Simulation summary

Formula	Symmetry	Case	Theory	Remark	Result
(Be, Ge)-codoped AlN in the rocksalt structure (12.5% and 12.5% of cation sites, respectively)	-	stress-free, one quasi-random Al36Be6Ge6N48 cell	r2SCAN	not checked against measurements	unit-cell parameter a 4.043 Å
atomic I adsorbed on Ru(0001) precovered with 0.6 cymene per nm²	-	1.59 nm² cell, cymene: p-cymene	r2SCAN+rVV10//rev-vdW-DF2	the same calculation in rev-vdW-DF2 missed its lab check on clean surfaces	adsorption energy E_ads (negative = bound) -3.78 eV
amorphous phase of In-Ga-Zn-O with 1:3:6 cation stoichiometry	-	O atom (bonded to 1 In, 1 Ga and 1 Zn; 3.34 Å from the defect) at interstitial H (charge -1; as a hydroxyl; nearest metals Zn at 2.4 Å, Zn at 2.4 Å, Ga at 2.6 Å, In at 2.7 Å and Ga at 3.0 Å)	r2SCAN	not checked against measurements; a learned potential made the glass; metals trap two of the electrons, and in HSE06 such forms are almost never as stable as charge +1; includes a lasting rearrangement of the glass; without the cell's charged background, about 0.2 eV higher per unit of positive charge; with the core hole its sign may differ	initial-state oxygen 1s core-electron binding energy minus its mean value in the film without defects -0.47 eV; O 1s binding energy shift without final-state effects, relative to the same atom in the absence of the defect -0.63 eV
α-cristobalite SiO2(101) with 4.9 single silanols per nm²	-	reaction O-V(NMe2)3* + H2O + H2O → O-V(NMe2)2(OH)* + HNMe2 + H2O (co-reactant's ligand exchange; following O-H* + V(NMe2)4 → O-V(NMe2)3* + HNMe2; the grafted V is bonded to one O of the surface), 1.63 nm² cell	ωB97M-V//r2SCAN+rVV10	r2SCAN+rVV10 missed its lab check on barriers; the reference surface isn't in its lowest form; the reference surface relaxed to a lower form	activation energy from the adsorbed state 0.38 eV; ΔE‡ measured from the infinitely separated reactants -0.14 eV; reverse barrier height with respect to the products in their adsorbed state 1.00 eV; max(E_j − E_i) over all states i and later states j of the reaction path, including the desorbed state 1.03 eV
the gas-phase protolysis ScCp2Cl + HCOOH → Sc(HCOO)Cp2 + HCl	-	-	r2SCAN-D4//ωB97X-D3(BJ)	the same calculation in ωB97M-V missed its lab check on activation energies; the saddle lies below the separated products	enthalpy of the singlet transition state relative to the separated reactants at 298 K -36.2 kJ mol⁻¹
a-ZrSiO4	-	reaction Si-O + NH3 → Si-NH2 + H-O of one molecule with one Si-O bond, at one 1.64 Å bond picked for a low transition state, with the attacked Si bonded to 4 O, and the leaving O to 1 Si and 2 Zr at angles of 100° and 137° to the bond, in the product	r2SCAN+rVV10	a learned potential made the glass; other bonds change too	net charge on the attacked Si by Bader partitioning 3.19 e; AIM charge on the departing oxygen atom -1.31 e; AIM charge on the nitrogen atom from the reactant molecule -1.66 e; transferred-H Bader charge 0.64 e
amorphous In-Ga-Zn oxide (In:Ga:Zn = 1:4:1)	-	O atom (bonded to 4 Ga; 3.91 Å from the defect) at an O vacancy holding two H (charge +2; as one H on metal and a hydroxyl; the missing O was bonded to 2 Ga and 1 Zn; nearest metals Ga at 1.9 Å, Ga at 2.2 Å, Zn at 2.6 Å, Ga at 3.0 Å and Ga at 3.6 Å)	LAK on r2SCAN geometries	such values missed their lab check; a learned potential made the glass	C_Q(¹⁷O) 1.50 MHz
CdF2(111)	-	reaction Cd* + 2 F* + H2(g) → Cd vacancy + CdHF(g) + HF(g) at a top Cd atom (originally bonded to 7 F), 1.50 nm² cell	r2SCAN+rVV10	this method missed its lab check on which materials etch	net reaction energy per atom removed 4.74 eV
uncovered (110) face of molybdenum	-	band of the N-H stretch of NH bonded to two Mo and N (one mode per cell) at the reacting site after the step N2H4 → NHNH2* + H* (N2H4 dissociates at a bond to H), 1.1 nm² cell	rev-vdW-DF2	such values missed their lab check in r2SCAN+rVV10; the product may have lower forms	harmonic normal-mode frequency 3293 cm⁻¹
Al(Me-amd)Cl2 adsorbed on Al/Co-terminated CoAl(110)	-	Me-amd: N,N'-dimethylacetamidinate	detailed balance with unit sticking on r2SCAN+rVV10//rev-vdW-DF2	the same calculation in rev-vdW-DF2 missed its lab check on binding energies; the slab's lower magnetic state isn't used	log10 of the thermal desorption rate constant k_des in s⁻¹ at 300 °C 0.0
As on Ga's site with added H near the interface of Al2O3 on cation-terminated In0.5Ga0.5As(001)	-	3.1 Å into the In0.5Ga0.5As from interface 1, the upper cation-terminated (001) face of In0.5Ga0.5As against Al2O3	r2SCAN	one site in one model; the passivant doesn't stay bonded at the defect; this method missed its lab check	As–H bond length in charge state +1 1.524 Å; harmonic As-H stretching-mode wavenumber (q = +1) 1958 cm⁻¹; anharmonic ν̃(As–H) stretch, charge state +1 1824 cm⁻¹; harmonic As-D bond-stretching wavenumber, charge state q = +1 1394 cm⁻¹; anharmonic As-D stretching frequency, charge state +1 1324 cm⁻¹
initially bare MgO(100) after replacing 5.7 O per nm² with S	-	reaction O(surface) + 1/2 S2(g) → S(surface) + 1/2 O2(g), 1.41 nm² cell	RPBE//r2SCAN+rVV10	not checked against measurements; a rebuilt layer, which a real surface needn't reach	mean energy change of the reaction on going from zero to this coverage 2.22 eV
wurtzite GaN	P63mc	Li on Ga's site next to Mn on Ga's site, in its lowest form at each charge	HSE06	not checked against measurements	formation energy change ΔE_form of the defect in charge state 0 for a -1.5% hydrostatic change in cell volume -25 meV; formation energy change ΔE_form of the defect in charge state 0 for a +1.5% hydrostatic change in cell volume 14 meV; strain-induced shift in formation energy under -2% in-plane biaxial strain on (001), charge state q = 0 -62 meV; strain-induced shift in formation energy under +2% in-plane biaxial strain on (001), charge state q = 0 -43 meV; strain-induced shift in formation energy for the lowest-energy defect orientation, uniaxial stress along [100], -1% strain, q = 0 -11 meV; strain-induced shift in formation energy for the lowest-energy defect orientation, uniaxial stress along [100], +1% strain, q = 0 -6 meV
rhombohedral GaInZnO4	R3m	La atom occupying a Ga lattice site, ordered model, neutral, 1e20 defects/cm³	PBEsol (partly with r2SCAN force constants) + T-matrix and Boltzmann transport	the same calculation in r2SCAN missed its lab check; the real, disordered material conducts heat much less well	lattice thermal conductivity along the c axis at 300 K 13.6 W/mK
monoclinic ZrO2	-	vanadium atom occupying a Zr lattice site, net spin 1 μB at charge 0 and 2 μB at charge -1	DD-r2SCAN	the host also self-traps holes; such values missed their lab check	PL FWHM (0 K, hole capture, initial charge -1) 0.47 eV
SiO2 on (11-20) 4H-SiC	-	Si atom (bonded to 3 C at 1.90 to 1.96 Å and 1 Si at 2.52 Å; 2.2 Å from the defect's centre; 0.6 Å into the 4H-SiC from the interface) at an O vacancy with added H (charge -1; 0.8 Å into the amorphous SiO2 from the interface) in a stack	PBEsol ΔSCF on HSE06 geometries	atoms' shifts narrowly missed their lab check; one small model of the interface; its carriers may lie in a trap of the stack's own; the passivant doesn't stay bonded at the defect; the frozen core made Si's shifts 12% too large in test molecules	Si 2p binding energy shift with respect to the same atom without the defect -1.04 eV; contribution of initial-state effects to the silicon 2p XPS shift compared with the same atom without the defect -0.62 eV; screening part of the defect-induced Si 2p core-level shift (same atom, with vs. without the defect) -0.42 eV
orthorhombic IrSi	Pnma	isolated [010] nanowire with a diameter of 1.05 nm, made, 20 atoms per repeat, as Ir10Si10	PBEsol on rescaled r2SCAN geometries	functionals differ widely on its moments; its moments gain little, and may vanish with more k-points	maximum atomic magnetic moment 0.00 μ_B
luzonite-type Ga0.75Al0.25As	-	Li at an interstitial site, an ordered alloy, with the pure elements as reservoirs	r2SCAN with HSE06 band edges	a lower state may be missing; not checked against measurements	midgap formation energy -0.40 eV; favored charge state for the Fermi level at the gap center 1 e
surface reaction CH3OH(ads) → CH2OH(ads) + H(ads) on Ir(211) precovered with 1.6 ethylcyclopentadienyl groups per nm²	-	1.82 nm² cell	optB88-vdW//rev-vdW-DF2	the same calculation in rev-vdW-DF2 missed its lab check on clean surfaces' barriers; the barrier may be too high, as the path starts above the reactants' lowest state; the clean surface's cell may differ in width	transition-state energy relative to that on the clean surface, both referenced to the gas phase 0.13 eV
the aqueous cleavage of the W-O bond of WO2(OH)-OWO2OH (a cluster model of WO3) by HF2⁻	-	3 further explicit waters, etchant at 1 mol/L, a path on which the metal first binds the new group	B3LYP-D4/C-PCM	this method missed its lab check; the metal has fewer neighbors than in many solids, so may react far more easily than its film; the metal may hold too few waters; ωB97M-V's barriers on metals are below measured ones; forms with a further bridge, which can be much lower, were left out	Gibbs free energy rise ΔG (25 °C, between the two barrier-defining points of ωB97M-V) 53.0 kJ mol⁻¹
wurtzite BeO with Mg on 41.7% of the cation sites	-	stress-free, one quasi-random Be28Mg20O48 cell, uniform polarization reversal through the layered hexagonal structure	r2SCAN	the same calculation in r2SCAN+rVV10 missed its lab check; real films switch at far lower fields	intrinsic E_c from the steepest slope of the path (forward) 32.3 MV/cm; theoretical intrinsic coercivity from the steepest slope of the polarization-reversal path, backward 38.7 MV/cm
Cl-terminated Ge(111) (one Cl per top Ge atom) with 3.2 Cl per nm² additionally adsorbed	-	reaction Cl(g) → Cl(surface), 1.25 nm² cell	r2SCAN+rVV10	this method missed its lab check on metals; a rebuilt layer, which a real surface needn't reach	mean energy change of the reaction on going from zero to this coverage -2.09 eV
tellurium-doped 2H-MoSe2 (P63/mmc) at a doping level of 3.2×10²⁰ atoms/cm³ (1% Se-site substitution)	-	bulk layered crystal, periodic array of neutral dopants, at the undoped r2SCAN+rVV10 lattice, no spin-orbit coupling	LAK on r2SCAN+rVV10 geometries	the same calculation in HSE06 missed its lab check	computed dopant-induced band-gap change ΔE_g between host-derived band edges -0.007 eV
C-type Sc2O3	-	vacancy–H complex (v_{Sc}–H_{i}), charge 0, C1 symmetry, local vibrational mode: the 4th highest of 4, a bend or wag of H across its bond to O	r2SCAN	may lie within the host's longitudinal optical band	mode frequency (harmonic) 739 cm⁻¹; ω_harm (¹⁶O→¹⁸O, one O at 0.98 Å from defect H) 736 cm⁻¹
reaction Sc(N(CH3)2)3(g) + SiH2Cl2(g) → ScSi(s) + 3 CH3NCH2(g) + 3/2 H2(g) + 2 HCl(g)	-	-	CCSD(T) with measured sublimation enthalpies and rev-vdW-DF2's formation energy of the solid	-	change in enthalpy on reaction, ΔH, at 298 K 3.77 eV
CuAl2	I4/mcm	free-standing 1.12 nm thick (101) film, 18 atomic layers, both faces Al-terminated and cut 0.34 Å above the next Cu layer, with 4.3 H atoms/nm² adsorbed in an ordered layer on the top face	r2SCAN	not checked against measurements; for the clean film: partly reconstructed from the ideal cut	[E(slab + n H) − E(slab) − (n/2) E(H2)]/n without ZPE -0.38 eV
P-4m2 phase of Si3Ge with bismuth substituted for 1.56% of its germanium atoms (1.9×10²⁰ dopants per cm³)	-	ordered alloy, periodic array of neutral dopants, at the undoped r2SCAN lattice, no spin-orbit coupling	r2SCAN	the same calculation in HSE06 missed its lab check	rigid-band electron optical effective mass of the undoped host at equal carrier density 0.450 m₀; rigid-band unscreened plasma energy of the pristine host at equal electron density 0.759 eV
an extra Ir atom in organosilicate glass (SiCOH) with one methyl group to each Si	-	charge +1, mean over cells	r2SCAN	the glass is a bond-switching model; a saddle is unconfirmed	Ir Bader charge, transition-state configuration of migration 0.45 e; transition-state total magnetic moment for migration 0.0 μ_B; closest-atom distance from Ir in the transition-state configuration for migration 1.67 Å; network deformation energy of the glass in the activated state of the diffusion hop 8.14 eV
gaseous RuH(hfac)(CO)2	-	name: dicarbonyl(hexafluoroacetylacetonato)hydridoruthenium	ωB97X-D3(BJ)	-	charge on the Ru atom from Hirshfeld population analysis (HPA) 0.37 e; Hirshfeld partial charge on the terminal hydrogen bound to the central ruthenium -0.04 e; q_Hirshfeld(hfac) -0.30 e; Hirshfeld charge per carbonyl ligand -0.01 e
zinc blende GaN with P on 4.17% of the anion sites	-	stress-free, Ga48P2N46 cell	LDA	not checked against measurements	unit-cell parameter a 4.495 Å
tetragonal GeO2	-	Os atom occupying a Ge lattice site, net spin 3 μB at charge +1 and 2 μB at charge 0	r2SCAN + one-dimensional multiphonon theory with HSE06 coupling	the spin is unsure; other routes probably dominate; such values missed their lab check badly, and real capture can be far faster	direct nonradiative multiphonon electron capture cross section at T = 300 K, initial charge state +1 8e-18 cm²; hole-capture cross section of the 0 charge state at 300 K, direct multiphonon process 7.7e-21 cm²
hexagonal AlTi2N	P6_3/mmc	Nb atom occupying a Ti lattice site	RPBE on r2SCAN geometries	not checked against measurements	Nb impurity formation energy, referenced to bulk Nb and bulk Ti 0.78 eV